With HSE06 hybrid DFT, we obtain for tetragonal AlBN₂ in P4̄m2, No. 115 (at p = 7.5 GPa) a calculated direct gap Eg,dir of 4.429 eV.